formula; space group; theory; remark; mixing enthalpy with respect to Immm TiV2Mn and Immm HfV2Mn [meV per atom]
Mn3V6TiHf2; Immm; AM05; doubtful: it includes the strain energy of another functional's geometry; 3.696